Computed values

Within PBEsol, Nb substituting for Zr (site 1 of 4) in Zr5Te6 (P-3m1) (1 in 15) is found to have a substitution energy of 1.56 eV.
Within MACE-MPA-0 (machine-learned potential), ScAu4 (I4/m) is found to have a G_H of 31.38 GPa, a polycrystalline Young's modulus (Hill) of 87.16 GPa, an elastic stiffness constant C11 of 158.8 GPa, an elastic stiffness constant C12 of 112.9 GPa, an elastic stiffness constant C13 of 118.6 GPa and an elastic stiffness constant C33 of 157.0 GPa.
Hf2TaIr (P4/mmm) was studied in r²SCAN+rVV10, where its density of states within about 0.2 eV of the Fermi energy equals 0.761 states/eV per atom and its average band velocity magnitude at E_F equals 4.121 10⁵ m/s.
Within r²SCAN+rVV10, neutral antisite Al on the Ti sublattice in TiNiAl2 (P3m1) (36-atom cell) is found to have a density of states within about 0.4 eV of the Fermi energy of 0.584 states/eV per atom.
Within HSE06, Y2CdMgAs2O2 (P-4m2) is found to have an orientationally averaged effective hole mass (harmonic average) of 0.394 m_0.
Within HISS, CsAlCl4 (100) (Pnma) (5.8 Å film) is found to have a calculated E_g^dir of 7.548 eV.
FeNi2 (110) (I4/mmm) (5.2 Å film) was studied in EAM (force field), where its γ_surf equals 1.88 J m-2.
A neutral vacancy on the Zn sublattice (site 1 of 2) in Cd3Zn2SSe4 (Cm) (30-atom cell, from the pure elements) was studied in HSE06 (remark: doubtful: it includes the strain energy of another functional's geometry), where its energy of formation equals 4.44 eV.
As at the Te position (site 3 of 3) in Cd4ZnSe2Te3 (C2) (1 in 9) was studied in r²SCAN+D3(BJ) (remark: doubtful: it includes the strain energy of another functional's geometry), where its substitution energy equals 1.55 eV.
P at the Se position (5-fold site) in CaY2Se4 (P2/m) (1 in 16) was studied in rMS-RPBEl (remark: doubtful: it includes the strain energy of another functional's geometry), where its substitution energy equals 2.48 eV.
Within PBEsol, a (101) slab of Mg2Y3Sc (about 14 Å thick ({301} on the underlying tetragonal axes), with Ca for the outermost Mg) is found to have a calculated E_g of 0.00 eV.
Within AM05, Pt3Au (110) (Pmmm) (6.9 Å film) (remark: doubtful: it includes the strain energy of another functional's geometry) is found to have a γ_surf of 1.90 J m-2.
Within PET-OMAD-S (machine-learned potential), Ti2Al3Pt3 (Pmmn) is found to have a Debye temperature (elastic) of 345.6 K.
Neutral antisite Se on the S sublattice (site 3 of 5) in Pb7S5SeTe (Cm) (42-atom cell, from the pure elements) was studied in PBEsol, where its energy of formation equals 0.07 eV.
Within r2SCAN, Fe3Pd3PtNi2 (Cm) is found to have a magnetic moment per atom of 1.38 μB per atom.
Within HSE06, TiW3 (010) (Immm) (6.6 Å film) is found to have a calculated E_g of 0.00 eV.
BaSrNiH4 (Cmcm) was studied in vdW-DF3-opt2, where its ΔH_mix relative to Sr2NiH4 (I4/mmm) and Ba2NiH4 (I4/mmm) equals 8.248 meV atom⁻¹.
Within PET-MAD-S 1.6 (machine-learned potential), a neutral interstitial B atom in Ca2Cu3ZnGe4 (P-4m2) (30-atom cell, from the pure elements) is found to have an energy of formation of 2.65 eV.
Within r²SCAN+SOC, RuB (Immm) is found to have a density of states within about 0.4 eV of the Fermi energy of 0.313 states/eV per atom.
Within HSEsol+SOC, SrPtAl6 (P4/mmm) (remark: doubtful) is found to have a density of states within about 0.4 eV of the Fermi energy of 0.231 states/eV per atom.
Within HSE06, the (010) surface of Sr2CaIr (Pnma) (4.8 Å film) (remark: doubtful) is found to have a density of states within about 0.2 eV of the Fermi energy of 0.492 states/eV per atom.
Within r²SCAN+rVV10, Cr3TeSe8 (P-3m1) is found to have a density of states within about 0.4 eV of the Fermi energy of 0.456 states/eV per atom, a spin polarisation in the vicinity of the Fermi level of 25.48 % and a highest spin magnetic moment among all atomic sites of 2.961 μB.
Within r2SCAN, Pt at the Pd position in SrMgPdAg (R3m) (1 in 8) is found to have a density of states within about 0.4 eV of the Fermi energy of 0.357 states/eV per atom.
A neutral vacancy on the vanadium sublattice in Ta12V (R-3m) (52-atom cell) was studied in r2SCAN, where its density of states within about 0.4 eV of the Fermi energy equals 0.872 states/eV per atom.
A B substitutional in simple hexagonal graphite (C) (1 in 36) was studied in r²SCAN+rVV10, where its calculated ε(lowest unoccupied) − ε(highest occupied) equals 0.000 eV.
Cd6ZnHg3Se2Te8 (Pm) was studied in PET-MAD-S 1.6 (machine-learned potential), where its E_form equals -0.50 eV per atom.
The (110) surface of Hf5Fe4Zn (P4/mmm) (8.8 Å film) was studied in r2SCAN, where its density of states within about 0.2 eV of the Fermi energy equals 0.807 states/eV per atom.
Within MACE-MPA-0 (machine-learned potential), Mg2Cd2Zn4AsTe7 (Cm) (far pair) is found to have a binding energy E_b of the defect pair (negative for attraction) of 0.173 eV.
Neutral antisite P on the Ga sublattice (site 3 of 4) in Ga4Al4N7P (Cm) (32-atom cell, from the pure elements) was studied in r²SCAN+D4 (remark: doubtful: it includes the strain energy of another functional's geometry), where its energy of formation equals 3.61 eV.
Within r2SCAN, a (10-10) slab of Ca2MgIn6 (about 11 Å thick (on the ordered crystal's own axes), with Tl for the outermost In) is found to have a density of states within about 0.2 eV of the Fermi energy of 0.393 states/eV per atom.
Within LDA, CuSn3O4 (I4mm) (remark: doubtful: it includes the strain energy of another functional's geometry) is found to have a ΔH_mix relative to SnO (P4/nmm) and CuO (P4/nmm) of 29.54 meV atom⁻¹.
Within OFR2, a neutral Al vacancy (2-fold site) in CoAl5 (I4/mcm) (24-atom cell, Co-rich) (remark: doubtful: it includes the strain energy of another functional's geometry) is found to have an energy of formation of 1.44 eV.